Simulation summary

Calculations on a neutral S-site vacancy (V_S) (site 3 of 7) in ordered SnS1.75Se0.25 [No. 156] (periodic cell with 36 atoms) with r²SCAN+D3(BJ) yield a mean outward displacement of first-shell atoms from the defect site of 0.067 angstrom and a largest displacement of a host atom of 0.622 angstrom.

With GGA-PBEsol, we obtain for a neutral Te-site vacancy (V_Te) in CdTe [No. 156] (periodic cell with 36 atoms) a mean outward displacement of first-shell atoms from the defect site of -0.373 angstrom and a largest displacement of a host atom of 0.946 angstrom.

Calculations on a neutral Hf vacancy in HfTiCO [R3m] (28-atom cell) with r²SCAN yield a mean outward displacement of first-shell atoms from the defect site of 0.114 angstrom and a largest displacement of a host atom of 0.177 angstrom.

Calculations on a neutral Ga-site vacancy (V_Ga) in ordered Ga0.5Al0.5Sb [No. 156] (periodic cell with 36 atoms) with r²SCAN yield a mean outward displacement of first-shell atoms from the defect site of -0.176 angstrom and a largest displacement of a host atom of 0.302 angstrom.